Computed values

A S(N) center (next to 5 Hf and 1 Ti) in Hf₂TiN₂ (hafnium titanium nitride) (space group C2/m, no. 12) (1 in 12) was studied in r2SCAN+D3(BJ)-ATM, where its mean density of states in a window of roughly ±0.4 eV centred on E_F equals 0.400 states/eV per atom.

Within GGA-PBEsol, ScNi2Ag (space group P4/mmm) is found to have a mean density of states in a window of roughly ±0.4 eV centred on E_F of 0.405 states/eV per atom.